DFT (r2SCAN) predicts that the neutral point defect V_{Sr} (4-fold site) in Sr6ZnBi2 [P31m, #157] (27-atom cell) has a mean outward shift of the defect site's first shell of neighbours of 0.143 Å and a largest shift of a host atom of 0.652 Å.
DFT (r2SCAN) predicts that a neutral Zr vacancy in Zr4TaN4 [I4/m] (36-atom cell) has a mean outward shift of the defect site's first shell of neighbours of 0.064 Å and a largest shift of a host atom of 0.107 Å.
DFT (r2SCAN) predicts that the neutral point defect Ag_{Sr} in SrYAgSe3 [P2_1/m, #11] (24-atom cell) has a mean outward shift of the defect site's first shell of neighbours of -0.017 Å and a largest shift of a host atom of 0.301 Å.
DFT (r2SCAN) gives the neutral point defect V_{Ba} (next to 12 Ba and 2 Ca) in Ba3Ca [P4/mmm, #123] (32-atom cell) a mean outward shift of the defect site's first shell of neighbours of -0.013 Å and a largest shift of a host atom of 0.280 Å.
DFT (r2SCAN) predicts that a neutral Mn vacancy in ZrMnPt2 [P4/mmm] (32-atom cell) has a mean outward shift of the defect site's first shell of neighbours of -0.033 Å and a largest shift of a host atom of 0.186 Å.
DFT (r2SCAN) predicts that neutral antisite titanium on the potassium sublattice (site 1 of 2) in K$_2$TiWN$_4$ [I-4] (40-atom cell) has a mean outward shift of the defect site's first shell of neighbours of -0.438 Å and a largest shift of a host atom of 0.462 Å.
DFT (r2SCAN) gives the neutral point defect Se_{Sc} (site 2 of 3) in Sc5AsSe4 [Immm, #71] (30-atom cell) a mean outward shift of the defect site's first shell of neighbours of 0.237 Å and a largest shift of a host atom of 0.594 Å.
DFT (r2SCAN) gives the neutral point defect Rh_{Ti} in Ti2Rh9Zn [P4/mmm, #123] (48-atom cell) a mean outward shift of the defect site's first shell of neighbours of -0.012 Å and a largest shift of a host atom of 0.034 Å.
DFT (r2SCAN) predicts that the neutral point defect Ti_{V} in Ti2VB2 [P4/mbm, #127] (30-atom cell) has a mean outward shift of the defect site's first shell of neighbours of 0.025 Å and a largest shift of a host atom of 0.033 Å.
DFT (r2SCAN) predicts that the neutral point defect V_{Se} in Y5SiSe4 [I4/m, #87] (30-atom cell) has a mean outward shift of the defect site's first shell of neighbours of -0.025 Å and a largest shift of a host atom of 0.056 Å.
DFT (r2SCAN) gives a neutral K vacancy (9-fold site) in K7TaAs4 [Pmn21] (24-atom cell) a mean outward shift of the defect site's first shell of neighbours of -0.333 Å and a largest shift of a host atom of 2.365 Å.
DFT (r2SCAN) gives the neutral point defect Pt_{Al} (11-fold site) in Pt2Al3 [P-3m1, #164] (45-atom cell) a mean outward shift of the defect site's first shell of neighbours of -0.003 Å and a largest shift of a host atom of 0.240 Å.
DFT (r2SCAN) predicts that the neutral point defect V_{Ti} (11-fold site) in Ti2Si [P31m, #157] (27-atom cell) has a mean outward shift of the defect site's first shell of neighbours of -0.023 Å and a largest shift of a host atom of 0.178 Å.
DFT (r2SCAN) predicts that the neutral point defect V_{Ir} in LaIrCu [C2/m, #12] (36-atom cell) has a mean outward shift of the defect site's first shell of neighbours of 0.008 Å and a largest shift of a host atom of 0.103 Å.
DFT (r2SCAN) gives a neutral Se vacancy in Fr4TiSe4 [I-42m] (36-atom cell) a mean outward shift of the defect site's first shell of neighbours of 0.378 Å and a largest shift of a host atom of 0.378 Å.
DFT (r2SCAN) predicts that a neutral Co-on-B antisite in Ti3Co5B2 [P4/mbm] (40-atom cell) has a mean outward shift of the defect site's first shell of neighbours of 0.195 Å and a largest shift of a host atom of 0.221 Å.